Simulation summary

1. bare Pt(111), surface Pt atom (bonded to H and 9 Pt; level with the adsorbate-free surface's top heavy atom; one of 3 alike) beside the adsorbed product of the step RuCp2 → C10H9Ru* + H* (RuCp2 dissociates at a C-H bond of a ring), coverage 0.94 per nm²: r²SCAN+rVV10 (remark: the program warned about the relaxation's electronic state; the product may have lower forms) bond length Pt-H 1.84 Å, shortest bond length Pt-Pt 2.73 Å, longest bond length Pt-Pt 2.88 Å